First-principles data

When the (100) surface of MnCoNi2 (I4/mmm) (6.9 Å film) is calculated with HSE06, the magnetic moment is 1.85 μB/atom.
When ZrV2SnSe8 (C2) is calculated with vdW-DF-cx, the magnetic moment is 0.17 μB/atom.
When VFePt2 (Pmmn) is calculated with PBEsol (remark: doubtful), the magnetic moment is 0.47 μB/atom.
We ran HSE03 on the (110) facet of copper(II) molybdate (CuMoO$_4$) (Cmcm, no. 63) (9.6 Å thick film) and found that its magnetic moment is 0.17 μB/atom.
When NiRhBa$_2$ (R3m, no. 160) is calculated with BEEF-vdW, the magnetic moment is 0.16 μB/atom.
We ran BEEF-vdW on TbIr2B2 (Fddd) and found that its magnetic moment is 1.15 μB/atom.
When Ni$_5$Ge (100) (Cmmm, no. 65) (3.5 Å thick film) is calculated with PBEsol, the magnetic moment is 0.23 μB/atom.
When NiPtCo$_2$Fe$_2$ (P-3m1, no. 164) is calculated with HISS, the magnetic moment is 1.85 μB/atom.
We ran r2SCAN on V$_3$Lu$_2$O$_8$ (C2/m, no. 12) and found that its magnetic moment is 0.38 μB/atom.
We ran HISS on vanadium(III) oxyfluoride (VOF) (Pnma, no. 62) and found that its magnetic moment is 0.67 μB/atom.
When ziesite (copper(II) pyrovanadate) is calculated with PBEsol (remark: not the ground state), the magnetic moment is 0.18 μB/atom.
When FeIrGa (P-62m) is calculated with PBEsol+SOC, the magnetic moment is 0.98 μB/atom.